Relaxed structures from a DFT study of atomic H adsorbed on Si-terminated Mo3Si(110) precovered with 14.8 H per nm²

They can include metastable forms and reference structures, such as a clean host or a free molecule. Learned potentials proposed many of the starting structures, and made any amorphous part.

A slab (H21Mo48Si24), relaxed in rev-vdW-DF2 with the first 32 atoms held:
93
Lattice="11.9807 0 0 -3.9936 11.2955 0 0 0 22.5" pbc="T T F"
Si 5.99 0 6
Si 9.984 1.412 6
Si 1.997 2.824 6
Si 5.99 4.236 6
Si -1.997 5.648 6
Si 1.997 7.06 6
Si 5.99 8.472 6
Si -1.997 9.884 6
Mo 0.499 0.706 6.865
Mo 3.494 0.706 6.865
Mo -0.499 3.53 6.865
Mo 8.486 3.53 6.865
Mo 4.493 6.354 6.865
Mo 7.488 6.354 6.865
Mo 0.499 9.178 6.865
Mo 3.494 9.178 6.865
Mo 7.987 0.706 7.729
Mo 5.99 2.118 7.729
Mo 3.994 3.53 7.729
Mo 1.997 4.942 7.729
Mo 0 6.354 7.729
Mo -1.997 7.766 7.729
Mo 7.987 9.178 7.729
Mo 5.99 10.589 7.729
Mo 1.498 2.118 8.594
Mo 10.483 2.118 8.594
Mo 6.489 4.942 8.594
Mo 9.485 4.942 8.594
Mo 2.496 7.766 8.594
Mo 5.491 7.766 8.594
Mo -1.498 10.589 8.594
Mo 1.498 10.589 8.594
Si 4.001 1.419 9.41
Si 7.984 2.81 9.429
Si -0.007 4.241 9.417
Si 3.993 5.652 9.42
Si 7.978 7.05 9.407
Si -0.014 8.46 9.45
Si 3.99 9.87 9.413
Si 7.98 11.285 9.452
Mo 9.468 0.635 10.286
Mo 6.523 0.749 10.329
Mo 2.541 3.606 10.285
Mo 1.441 6.293 10.289
Mo -2.551 9.14 10.29
Mo 5.458 3.48 10.362
Mo -1.463 6.406 10.353
Mo 6.529 9.229 10.353
Mo 1.988 0.741 11.115
Mo 0.029 2.115 11.113
Mo 7.989 4.924 11.127
Mo 5.98 6.338 11.125
Mo 3.979 7.745 11.125
Mo 1.98 9.17 11.142
Mo 9.982 3.51 11.155
Mo -0.011 10.594 11.165
Mo 4.387 2.03 12.125
Mo 0.394 4.766 12.132
Mo 3.559 5.096 12.145
Mo 8.372 7.609 12.071
Mo 4.395 10.421 12.075
Mo 7.592 2.215 12.156
Mo -0.412 7.864 12.249
Mo 7.574 10.703 12.334
H 3.304 0.445 12.546
H 7.293 6.073 12.535
H 4.711 6.592 12.54
H -0.703 3.232 12.553
H 8.596 3.817 12.557
H 3.338 8.9 12.552
H 0.702 9.436 12.563
Si 9.822 1.256 12.675
Si 2.086 2.978 12.696
Si 1.855 6.859 12.732
Si -2.079 9.669 12.681
Si 6.171 0.127 12.873
Si -1.886 5.834 12.929
Si 6.126 8.636 12.927
Si 5.799 4.011 12.963
H 11.024 0.649 13.641
H -3.055 10.599 13.64
H 4.819 2.553 13.755
H 8.387 7.655 13.796
H 7.058 9.977 13.833
H 4.39 10.479 13.802
H 7.389 2.129 13.871
H 0.316 4.824 13.857
H 3.701 4.989 13.865
H -0.602 7.59 13.947
H 6.231 4.511 14.299
H 9.721 5.321 14.282
H 5.723 8.09 14.257
H 1.709 11.092 14.256

A slab (H21Mo48Si24), relaxed in rev-vdW-DF2 with the first 32 atoms held:
93
Lattice="11.9807 0 0 -3.9936 11.2955 0 0 0 22.5" pbc="T T F"
Si 5.99 0 6
Si 9.984 1.412 6
Si 1.997 2.824 6
Si 5.99 4.236 6
Si -1.997 5.648 6
Si 1.997 7.06 6
Si 5.99 8.472 6
Si -1.997 9.884 6
Mo 0.499 0.706 6.865
Mo 3.494 0.706 6.865
Mo -0.499 3.53 6.865
Mo 8.486 3.53 6.865
Mo 4.493 6.354 6.865
Mo 7.488 6.354 6.865
Mo 0.499 9.178 6.865
Mo 3.494 9.178 6.865
Mo 7.987 0.706 7.729
Mo 5.99 2.118 7.729
Mo 3.994 3.53 7.729
Mo 1.997 4.942 7.729
Mo 0 6.354 7.729
Mo -1.997 7.766 7.729
Mo 7.987 9.178 7.729
Mo 5.99 10.589 7.729
Mo 1.498 2.118 8.594
Mo 10.483 2.118 8.594
Mo 6.489 4.942 8.594
Mo 9.485 4.942 8.594
Mo 2.496 7.766 8.594
Mo 5.491 7.766 8.594
Mo -1.498 10.589 8.594
Mo 1.498 10.589 8.594
Si 0.002 0.003 9.416
Si 3.986 1.403 9.405
Si 7.979 2.816 9.411
Si -0.005 4.221 9.405
Si 3.989 5.63 9.441
Si 7.993 7.068 9.423
Si -0.001 8.461 9.418
Si 3.996 9.898 9.418
Mo 9.444 0.657 10.327
Mo 5.44 3.48 10.281
Mo 1.475 6.285 10.284
Mo -2.525 9.123 10.324
Mo 6.532 9.235 10.272
Mo 6.516 0.748 10.364
Mo 2.533 3.583 10.356
Mo -1.468 6.394 10.358
Mo 1.989 0.695 11.129
Mo -0.015 2.103 11.131
Mo 9.956 3.52 11.128
Mo 7.96 4.927 11.138
Mo 5.969 6.363 11.146
Mo 4.021 7.758 11.106
Mo 0.001 10.562 11.133
Mo 1.997 9.151 11.157
Mo 4.374 1.97 12.053
Mo 7.514 2.25 12.132
Mo 0.394 4.775 12.061
Mo 8.367 7.656 12.13
Mo 4.429 10.444 12.129
Mo 7.575 10.715 12.097
Mo -0.409 7.842 12.152
Mo 3.57 5.046 12.254
H 3.296 0.439 12.525
H 0.679 0.952 12.534
H -0.699 3.253 12.531
H 8.7 3.761 12.543
H 7.375 6.083 12.549
H 3.311 8.925 12.543
H 0.627 9.47 12.552
Si 5.853 4.11 12.724
Si 1.856 6.902 12.678
Si 6.095 8.622 12.703
Si 9.902 1.194 12.871
Si 2.129 3.03 12.942
Si -1.812 5.838 12.947
Si -2.176 9.743 12.873
Si 6.1 0.261 12.957
H 3.024 6.24 13.645
H 7.118 1.657 13.75
H 4.414 1.889 13.781
H 3.27 4.329 13.821
H 0.385 4.834 13.789
H -0.835 7.323 13.776
H 4.466 10.66 13.847
H 7.582 10.739 13.826
H 8.536 7.723 13.853
H 10.038 1.774 14.245
H -1.689 10.083 14.247
H 1.759 2.474 14.278
H 9.744 5.357 14.293
H 1.816 10.98 14.301

A slab (H21Mo48Si24), relaxed in rev-vdW-DF2 with the first 32 atoms held:
93
Lattice="11.9807 0 0 -3.9936 11.2955 0 0 0 22.5" pbc="T T F"
Si 5.99 0 6
Si 9.984 1.412 6
Si 1.997 2.824 6
Si 5.99 4.236 6
Si -1.997 5.648 6
Si 1.997 7.06 6
Si 5.99 8.472 6
Si -1.997 9.884 6
Mo 0.499 0.706 6.865
Mo 3.494 0.706 6.865
Mo -0.499 3.53 6.865
Mo 8.486 3.53 6.865
Mo 4.493 6.354 6.865
Mo 7.488 6.354 6.865
Mo 0.499 9.178 6.865
Mo 3.494 9.178 6.865
Mo 7.987 0.706 7.729
Mo 5.99 2.118 7.729
Mo 3.994 3.53 7.729
Mo 1.997 4.942 7.729
Mo 0 6.354 7.729
Mo -1.997 7.766 7.729
Mo 7.987 9.178 7.729
Mo 5.99 10.589 7.729
Mo 1.498 2.118 8.594
Mo 10.483 2.118 8.594
Mo 6.489 4.942 8.594
Mo 9.485 4.942 8.594
Mo 2.496 7.766 8.594
Mo 5.491 7.766 8.594
Mo -1.498 10.589 8.594
Mo 1.498 10.589 8.594
Si 4.001 1.419 9.409
Si 7.984 2.81 9.429
Si -0.007 4.241 9.417
Si 3.993 5.652 9.42
Si 7.978 7.05 9.407
Si -0.014 8.46 9.45
Si 3.99 9.87 9.413
Si 7.98 11.285 9.452
Mo 9.468 0.635 10.285
Mo 6.523 0.749 10.328
Mo 2.541 3.606 10.285
Mo 1.441 6.293 10.289
Mo -2.55 9.14 10.29
Mo 5.458 3.48 10.362
Mo -1.463 6.406 10.353
Mo 6.529 9.229 10.352
Mo 1.988 0.741 11.115
Mo 0.029 2.115 11.113
Mo 7.989 4.924 11.127
Mo 5.98 6.338 11.125
Mo 3.979 7.745 11.125
Mo 1.98 9.17 11.141
Mo 9.982 3.51 11.155
Mo -0.011 10.594 11.165
Mo 4.387 2.03 12.125
Mo 0.394 4.766 12.132
Mo 3.559 5.096 12.145
Mo 8.372 7.609 12.071
Mo 4.395 10.421 12.075
Mo 7.591 2.215 12.156
Mo -0.412 7.864 12.248
Mo 7.574 10.703 12.334
H 3.304 0.445 12.546
H 7.293 6.072 12.535
H 4.711 6.592 12.541
H -0.703 3.232 12.553
H 8.596 3.817 12.556
H 3.337 8.901 12.552
H 0.702 9.436 12.563
Si 9.821 1.256 12.675
Si 2.086 2.978 12.696
Si 1.855 6.859 12.732
Si -2.079 9.669 12.681
Si 6.17 0.128 12.873
Si -1.886 5.833 12.928
Si 6.125 8.635 12.927
Si 5.798 4.011 12.963
H 11.024 0.649 13.64
H -3.055 10.6 13.639
H 4.817 2.55 13.756
H 8.389 7.655 13.796
H 7.058 9.977 13.832
H 4.39 10.478 13.802
H 7.389 2.129 13.871
H 0.316 4.824 13.857
H 3.702 4.99 13.865
H -0.601 7.59 13.947
H 6.232 4.509 14.299
H 9.721 5.322 14.282
H 5.724 8.089 14.258
H 1.709 11.091 14.256

A slab (H21Mo48Si24), relaxed in rev-vdW-DF2 with the first 32 atoms held:
93
Lattice="11.9807 0 0 -3.9936 11.2955 0 0 0 22.5" pbc="T T F"
Si 5.99 0 6
Si 9.984 1.412 6
Si 1.997 2.824 6
Si 5.99 4.236 6
Si -1.997 5.648 6
Si 1.997 7.06 6
Si 5.99 8.472 6
Si -1.997 9.884 6
Mo 0.499 0.706 6.865
Mo 3.494 0.706 6.865
Mo -0.499 3.53 6.865
Mo 8.486 3.53 6.865
Mo 4.493 6.354 6.865
Mo 7.488 6.354 6.865
Mo 0.499 9.178 6.865
Mo 3.494 9.178 6.865
Mo 7.987 0.706 7.729
Mo 5.99 2.118 7.729
Mo 3.994 3.53 7.729
Mo 1.997 4.942 7.729
Mo 0 6.354 7.729
Mo -1.997 7.766 7.729
Mo 7.987 9.178 7.729
Mo 5.99 10.589 7.729
Mo 1.498 2.118 8.594
Mo 10.483 2.118 8.594
Mo 6.489 4.942 8.594
Mo 9.485 4.942 8.594
Mo 2.496 7.766 8.594
Mo 5.491 7.766 8.594
Mo -1.498 10.589 8.594
Mo 1.498 10.589 8.594
Si 0 0.004 9.42
Si 3.983 1.403 9.405
Si 7.973 2.812 9.45
Si -0.003 4.223 9.413
Si 7.994 7.066 9.409
Si -0.003 8.458 9.428
Si 3.987 9.889 9.417
Si 3.986 5.637 9.453
Mo 9.428 0.645 10.289
Mo 5.437 3.492 10.29
Mo 1.481 6.282 10.286
Mo -1.463 6.397 10.328
Mo 6.534 9.254 10.286
Mo 6.523 0.758 10.351
Mo 2.535 3.581 10.353
Mo -2.528 9.127 10.364
Mo 1.987 0.689 11.125
Mo -0.015 2.098 11.126
Mo 9.968 3.523 11.141
Mo 5.981 6.389 11.115
Mo 4.022 7.763 11.113
Mo 0.002 10.572 11.125
Mo 7.977 4.948 11.164
Mo 1.994 9.158 11.154
Mo 4.379 1.961 12.07
Mo 0.401 4.774 12.076
Mo 8.379 7.678 12.124
Mo 4.386 10.416 12.133
Mo 7.554 10.744 12.145
Mo 7.575 2.217 12.247
Mo -0.396 7.862 12.156
Mo 3.58 5.056 12.334
H 3.299 0.422 12.534
H 0.716 0.945 12.541
H 7.296 6.092 12.546
H -0.656 3.251 12.553
H 8.687 3.787 12.562
H 3.291 8.88 12.553
H 0.607 9.465 12.556
Si 9.842 1.211 12.731
Si 5.907 4.021 12.682
Si 1.835 6.903 12.676
Si 6.077 8.626 12.696
Si 6.1 0.184 12.93
Si 2.132 2.987 12.926
Si -1.817 5.774 12.873
Si -2.194 9.656 12.967
H 4.931 4.951 13.64
H 3.04 6.298 13.64
H 4.396 2.016 13.795
H 3.063 4.33 13.832
H 0.394 4.834 13.802
H 8.812 8.21 13.753
H 7.392 1.958 13.949
H -0.604 7.764 13.869
H 4.311 10.474 13.857
H 7.699 10.639 13.865
H 1.731 2.44 14.257
H 9.696 5.446 14.257
H -1.751 10.153 14.301
H 1.729 10.97 14.284

A slab (H21Mo48Si24), relaxed in rev-vdW-DF2 with the first 32 atoms held:
93
Lattice="11.9807 0 0 -3.9936 11.2955 0 0 0 22.5" pbc="T T F"
Si 5.99 0 6
Si 9.984 1.412 6
Si 1.997 2.824 6
Si 5.99 4.236 6
Si -1.997 5.648 6
Si 1.997 7.06 6
Si 5.99 8.472 6
Si -1.997 9.884 6
Mo 0.499 0.706 6.865
Mo 3.494 0.706 6.865
Mo -0.499 3.53 6.865
Mo 8.486 3.53 6.865
Mo 4.493 6.354 6.865
Mo 7.488 6.354 6.865
Mo 0.499 9.178 6.865
Mo 3.494 9.178 6.865
Mo 7.987 0.706 7.729
Mo 5.99 2.118 7.729
Mo 3.994 3.53 7.729
Mo 1.997 4.942 7.729
Mo 0 6.354 7.729
Mo -1.997 7.766 7.729
Mo 7.987 9.178 7.729
Mo 5.99 10.589 7.729
Mo 1.498 2.118 8.594
Mo 10.483 2.118 8.594
Mo 6.489 4.942 8.594
Mo 9.485 4.942 8.594
Mo 2.496 7.766 8.594
Mo 5.491 7.766 8.594
Mo -1.498 10.589 8.594
Mo 1.498 10.589 8.594
Si 3.99 1.399 9.413
Si 0.008 4.242 9.409
Si 3.991 5.634 9.429
Si 7.98 7.065 9.417
Si 0 8.476 9.42
Si 3.984 9.874 9.407
Si 7.973 11.284 9.45
Si 7.98 2.813 9.453
Mo 9.43 0.669 10.29
Mo 5.474 3.459 10.285
Mo 2.529 3.573 10.328
Mo -1.453 6.43 10.285
Mo -2.552 9.117 10.289
Mo 6.529 0.757 10.352
Mo 1.465 6.304 10.362
Mo 6.524 9.23 10.353
Mo 1.98 0.698 11.141
Mo 9.976 3.565 11.115
Mo 8.016 4.939 11.113
Mo 3.996 7.748 11.127
Mo 1.987 9.162 11.125
Mo -0.015 10.569 11.125
Mo -0.011 2.122 11.165
Mo 5.988 6.334 11.155
Mo 4.395 1.95 12.075
Mo 0.394 4.854 12.125
Mo 8.381 7.59 12.132
Mo -0.434 7.92 12.145
Mo 4.379 10.433 12.071
Mo 3.598 5.039 12.156
Mo 7.575 10.688 12.248
Mo 7.574 2.232 12.334
H -0.689 3.269 12.546
H 3.3 8.896 12.536
H 0.718 9.416 12.541
H 3.337 0.429 12.552
H 0.702 0.964 12.563
H 7.285 6.056 12.553
H 4.603 6.64 12.556
Si 9.902 1.198 12.681
Si 5.828 4.08 12.675
Si -1.908 5.802 12.696
Si -2.139 9.683 12.732
Si 6.125 0.164 12.926
Si 2.176 2.951 12.872
Si 6.101 8.657 12.929
Si 1.806 6.835 12.963
H 8.926 2.128 13.639
H 7.031 3.473 13.641
H 7.057 1.505 13.832
H 4.39 2.006 13.802
H 0.824 5.374 13.756
H 4.396 10.479 13.796
H 3.395 4.953 13.871
H 8.303 7.648 13.857
H -0.292 7.814 13.865
H 7.386 10.413 13.947
H 1.709 2.619 14.255
H 2.238 7.333 14.299
H 5.727 8.146 14.282
H 1.73 10.913 14.257

A slab (H20Mo48Si24), relaxed in rev-vdW-DF2 with the first 32 atoms held:
92
Lattice="11.9807 0 0 -3.9936 11.2955 0 0 0 22.5" pbc="T T F"
Si 5.99 0 6
Si 9.984 1.412 6
Si 1.997 2.824 6
Si 5.99 4.236 6
Si -1.997 5.648 6
Si 1.997 7.06 6
Si 5.99 8.472 6
Si -1.997 9.884 6
Mo 0.499 0.706 6.865
Mo 3.494 0.706 6.865
Mo -0.499 3.53 6.865
Mo 8.486 3.53 6.865
Mo 4.493 6.354 6.865
Mo 7.488 6.354 6.865
Mo 0.499 9.178 6.865
Mo 3.494 9.178 6.865
Mo 7.987 0.706 7.729
Mo 5.99 2.118 7.729
Mo 3.994 3.53 7.729
Mo 1.997 4.942 7.729
Mo 0 6.354 7.729
Mo -1.997 7.766 7.729
Mo 7.987 9.178 7.729
Mo 5.99 10.589 7.729
Mo 1.498 2.118 8.594
Mo 10.483 2.118 8.594
Mo 6.489 4.942 8.594
Mo 9.485 4.942 8.594
Mo 2.496 7.766 8.594
Mo 5.491 7.766 8.594
Mo -1.498 10.589 8.594
Mo 1.498 10.589 8.594
Si 11.979 0.001 9.427
Si 3.985 1.399 9.408
Si 7.975 2.803 9.438
Si -0.005 4.22 9.409
Si 3.991 5.627 9.444
Si 7.989 7.07 9.42
Si -0.002 8.461 9.419
Si 3.986 9.884 9.419
Mo 9.426 0.639 10.287
Mo 5.45 3.476 10.282
Mo 1.476 6.283 10.281
Mo -2.529 9.125 10.332
Mo 6.538 9.245 10.287
Mo 6.518 0.753 10.363
Mo 2.535 3.579 10.361
Mo -1.468 6.396 10.358
Mo 1.984 0.694 11.133
Mo -0.021 2.098 11.127
Mo 9.959 3.516 11.133
Mo 7.968 4.929 11.132
Mo 5.972 6.358 11.15
Mo 4.021 7.751 11.107
Mo -0.002 10.56 11.137
Mo 1.992 9.146 11.16
Mo 4.385 1.964 12.059
Mo 0.396 4.771 12.064
Mo 8.364 7.657 12.131
Mo 4.389 10.408 12.128
Mo 7.551 2.235 12.232
Mo 3.579 5.045 12.249
Mo -0.408 7.84 12.15
Mo 7.547 10.742 12.164
H 3.302 0.432 12.529
H 0.701 0.953 12.548
H -0.674 3.265 12.547
H 7.367 6.077 12.549
H 3.291 8.879 12.55
H 8.659 3.799 12.552
H 0.621 9.466 12.555
Si 9.824 1.213 12.73
Si 5.855 4.087 12.739
Si 1.851 6.892 12.681
Si 6.087 8.624 12.706
Si 6.101 0.212 12.944
Si 2.148 3.026 12.948
Si -1.81 5.834 12.944
Si -2.18 9.739 12.874
H 3.032 6.253 13.639
H 4.366 1.932 13.786
H 3.265 4.319 13.813
H 0.386 4.833 13.792
H -0.836 7.317 13.772
H 8.563 7.749 13.848
H 7.266 1.882 13.909
H 4.298 10.469 13.853
H 7.662 10.637 13.885
H -1.686 10.072 14.246
H 1.76 2.474 14.28
H 9.736 5.364 14.291
H 1.754 10.978 14.295
